crystal, case, functional, remark, distance from Si to its nearest bonded N neighbour [angstrom], length of the longest silicon–nitrogen bond [angstrom], Si(surface)-C(adsorbate) bond distance [angstrom]
clean β-Si₃N₄(0001) surface, "surface Si atom (bonded to 3 N, and to C of the adsorbate; 0.3 Å below the adsorbate-free surface's top heavy atom) beside intact adsorbed SiMe4, adsorbed at an areal density of 0.67/nm²", r²SCAN+rVV10, "the surface is metastable, as it has a lower form; at best metastable, as a reacted form is lower", 1.62, 1.81, 2.01